Simulation summary

* Sr2LiRbCl6 (P4/mmm, tetragonal), at p = 3 GPa: RPBE calculated VBM–CBM gap 4.26 eV
* Ga5NSb4 (P4/mmm, tetragonal): LDA calculated VBM–CBM gap 0.00 eV
* Al3InN4 (Cm, monoclinic): SCAN calculated VBM–CBM gap 2.74 eV
* SnZrS3Se (P3m1, trigonal): PBE+D3(BJ) calculated VBM–CBM gap 0.46 eV
* ZrWTa4C6 (P3m1, trigonal): r2SCAN+rVV10 calculated VBM–CBM gap 0.00 eV
* covellite CuS, +3.6% [0001] uniaxial strain, lateral dimensions fixed: revPBE calculated VBM–CBM gap 0.00 eV
* Pt2S2SeTe (C2/m, monoclinic), -0.5% axial strain in the [010] direction: rev-vdW-DF2 calculated VBM–CBM gap 0.00 eV
* ScAl3N4 (Cm): LAK calculated VBM–CBM gap 4.24 eV
* Sn2BiNaO6 (P4mm, tetragonal): r2SCAN calculated VBM–CBM gap 2.05 eV
* AlN (F-43m, cubic): MS2 calculated VBM–CBM gap 3.63 eV [observed: band gap 5.34 eV (zinc blende, indirect)]
* GaAlN2 (R3m), R3m order with 12% unlike pairs: PBEsol calculated VBM–CBM gap 2.28 eV
* SnBiSbTe4, sheet, +1% uniaxial strain in its plane, at right angles to a shortest lattice vector: LDA calculated VBM–CBM gap 0.60 eV
* Nb4CN3 (P-3m1, trigonal), +1% axial strain in the [0001] direction: PBEsol calculated VBM–CBM gap 0.00 eV
* Mo2Nb2Se7Te (P3m1, trigonal): r2SCAN+rVV10 calculated VBM–CBM gap 0.00 eV
* ZrSrO3 (P4/mbm, tetragonal): PBE0@PBE calculated VBM–CBM gap 5.91 eV
* CdTeMoO6 (P-421m, tetragonal), biaxial ε_∥ = +1.2%, (001) plane: HSE06@PBE (remark: doubtful: the k-points may have missed a band edge, or a crossing of bands) calculated VBM–CBM gap 4.70 eV [observed: unstrained CdTeMoO6 (tetragonal, P-421m): band gap 3.59 eV]